Simulation summary

## YSc2Al2N5 (Immm)
DFT (PBE) results
me*: 0.34 m_0

## Ba3Mg2ZnB3O9F3 (R3)
DFT (PBE) results
me*: 0.50 m_0

## Be3ZnSSe3 (R3m)
PBEsol+D3(BJ)+U results
me*: 0.38 m_0

## Na3AgC2O6 (P-6m2)
DFT (PBE) results
me*: 0.51 m_0

## Al3InAsSb3 (R3m)
DFT (PBEsol) results
me*: 0.14 m_0

## Zn2SeTe (P3m1)
LAK results
me*: 0.17 m_0

## Hf2GeSiO8 (I-4)
DFT (PBE) results
me*: 1.23 m_0

## Rb3TlGa4Se4Te4 (C222)
DFT (LDA) results
remark: doubtful
me*: 0.29 m_0

## BaSrTi2O6 (Fm-3m)
DFT (PBE) results
me*: 0.60 m_0

## BN (P-6m2), two-dimensional crystal, 2 layers
DFT (LDA) results
me*: 0.50 m_0

## ScInN2 (Pmmn)
DFT (LDA) results
me*: 0.72 m_0

## 2H-MoTe2, two-dimensional crystal, 1 layer
rev-vdW-DF2 results
me*: 0.58 m_0

## SeS2 (C2)
rev-vdW-DF2 results
remark: doubtful
me*: 0.35 m_0

## Pb8SeS3Te4 (I4/mmm)
DFT (r2SCAN) results
me*: 0.18 m_0

## Sn6TeSSe10, two-dimensional crystal
DFT (PBEsol) results
remark: doubtful
me*: 0.31 m_0

## K2O6BrCl (R3m)
r2SCAN+D3(BJ)-ATM results
me*: 0.89 m_0

## beta-GaS (P6_3/mmc)
r2SCAN+D3(BJ) results
me*: 0.56 m_0

## Ba2ZrTiO6 (Amm2)
DFT (PBE) results
me*: 0.69 m_0

## Sb2SeSI2 (Pmc2_1)
PBE+D3(BJ) results
me*: 0.33 m_0

## MoWS4 (Cm), two-dimensional crystal, 3 layers
PBE+D3(BJ) results
remark: doubtful
me*: 0.80 m_0

## Na3Cl2Br (P-6m2)
PBE+D3(BJ) results
me*: 0.39 m_0

## CdZn4S3Te2 (R3m)
PBE+D3(BJ) results
me*: 0.11 m_0

## BiSbTe3 (C2/m), two-dimensional crystal, 1 layer
GLLB-SC results
me*: 0.11 m_0

## ScAl3Ga4O12 (R3)
DFT (PBEsol) results
me*: 0.34 m_0

## Cs2AgSbCl6 double perovskite
DFT (PBEsol) results
me*: 0.35 m_0

## NaLiTaNbO6 (R3)
DFT (PBE) results
me*: 1.39 m_0

## HfZrSnGeO8 (Pm)
DFT (PBE) results
me*: 0.36 m_0

## BaNb2O6 (P-31m)
DFT (r2SCAN) results
me*: 2.64 m_0

## rhombohedral Bi2Se3 (R-3m), sheet, 2 layers
DFT (LDA) results
me*: 0.09 m_0

## InGaSe2 (P3m1), two-dimensional crystal, 1 layer
r2SCAN+D3(BJ) results
me*: 0.18 m_0

## Mg3ICl5 (P31m)
rev-vdW-DF2 results
me*: 0.35 m_0

## Sr2HfZrO6 (C2/m)
DFT (PBE) results
me*: 0.63 m_0